Simulation summary

Within PBE, ordered Si$_{0.5}$Ge$_{0.5}$ [Pmma] (superlattice with a 4 + 4 repeat) is found to have a density of 3.783 g/cm³, a mean distance to the nearest neighbour of 2.420 Å, a lattice constant a of 3.972 Å, a lattice constant b of 3.967 Å, a lattice constant c of 11.22 Å and a mean distance from Si to its 4 nearest neighbours of 2.403 Å.
Within PBE, ordered Cs$_{0.25}$K$_{0.75}$Cd$_{0.5}$Hg$_{0.5}$Sb [P2/m] (superlattice with a 2 + 2 repeat) is found to have a density of 4.981 g/cm³, a mean distance to the nearest neighbour of 3.170 Å, a lattice constant a of 8.490 Å, a lattice constant b of 4.904 Å, a lattice constant c of 21.83 Å and a β of the conventional cell of 90.36 °.
Within r2SCAN, ordered Hg$_{0.5}$Zn$_{0.5}$Se$_{0.5}$Te$_{0.25}$S$_{0.25}$ [P3m1] (superlattice with a 1 + 1 repeat) is found to have a density of 6.649 g/cm³, a mean distance to the nearest neighbour of 2.509 Å, a lattice constant a of 4.189 Å, a lattice constant c of 13.96 Å, a mean distance from Te to its 4 nearest neighbours of 2.740 Å and a mean distance from S to its 4 nearest neighbours of 2.516 Å.
intermetallic CaAlIn [Imma] (superlattice with a 1 + 1 repeat) was studied in r2SCAN, where its density equals 4.216 g/cm³, its mean distance to the nearest neighbour equals 3.058 Å, its lattice constant a equals 5.710 Å, its lattice constant b equals 6.065 Å, its lattice constant c equals 8.273 Å and its mean distance from Al to its 6 nearest neighbours equals 2.908 Å.
ordered Sn$_{0.5}$Ge$_{0.5}$O$_2$ [Cmmm] (superlattice with a 1 + 1 repeat) was studied in PBEsol, where its density equals 6.557 g/cm³, its mean distance to the nearest neighbour equals 1.932 Å, its lattice constant a equals 6.456 Å, its lattice constant b equals 6.560 Å, its lattice constant c equals 3.054 Å and its mean distance from Sn to its 6 nearest neighbours equals 2.045 Å.
Within PBEsol, ZrWN$_2$ (zirconium tungsten nitride) [P$\bar{3}$m1] (superlattice with a 1 + 1 repeat) is found to have a density of 11.56 g/cm³, a mean distance to the nearest neighbour of 2.208 Å, a lattice constant a of 2.923 Å, a lattice constant c of 5.884 Å, a mean distance from W to its 6 nearest neighbours of 2.176 Å and a mean distance from Zr to its 6 nearest neighbours of 2.304 Å.
NbMoTiVSi4 [Pmm2] (1 + 1 superlattice) was studied in PBEsol, where its density equals 5.770 g/cm³, its mean distance to the nearest neighbour equals 2.556 Å, its lattice constant a equals 3.090 Å, its lattice constant b equals 7.856 Å, its lattice constant c equals 4.742 Å and its mean distance from Nb to its 10 nearest neighbours equals 2.715 Å.
Within PBE, ordered Al$_{0.5}$Ga$_{0.5}$As$_{0.5}$Sb$_{0.5}$ [Pm] (superlattice with a 2 + 2 repeat) is found to have a density of 4.530 g/cm³, a mean distance to the nearest neighbour of 2.542 Å, a lattice constant a of 8.487 Å, a lattice constant b of 4.239 Å, a lattice constant c of 11.96 Å and a β of the conventional cell of 90.09 °.
Within LDA, AgPtCuAl [P4/mmm] (1 + 1 superlattice) is found to have a density of 11.80 g/cm³, a mean distance to the nearest neighbour of 2.624 Å, a lattice constant a of 3.888 Å, a lattice constant c of 7.323 Å, a mean distance from Pt to its 12 nearest neighbours of 2.657 Å and a mean distance from Ag to its 12 nearest neighbours of 2.737 Å.
Within PBE, ordered TaNbCTe$_{0.5}$S$_{0.5}$ [Pmm2] (superlattice with a 3 + 3 repeat) is found to have a density of 10.16 g/cm³, a mean distance to the nearest neighbour of 2.386 Å, a lattice constant a of 3.132 Å, a lattice constant b of 9.877 Å, a lattice constant c of 11.60 Å and a mean distance from Te to its 6 nearest neighbours of 2.720 Å.
AlInB4P4As2 [P-4m2] (2 + 2 superlattice) was studied in PBEsol, where its density equals 4.081 g/cm³, its mean distance to the nearest neighbour equals 2.098 Å, its lattice constant a equals 3.466 Å, its lattice constant c equals 31.09 Å, its mean distance from In to its 4 nearest neighbours equals 2.471 Å and its mean distance from Al to its 4 nearest neighbours equals 2.314 Å.
Within PBEsol, TaInSeS [Pmm2] (superlattice with a 1 + 1 repeat) is found to have a density of 7.778 g/cm³, a mean distance to the nearest neighbour of 2.588 Å, a lattice constant a of 3.338 Å, a lattice constant b of 9.014 Å, a lattice constant c of 5.773 Å and a mean distance from S to its 3 nearest neighbours of 2.454 Å.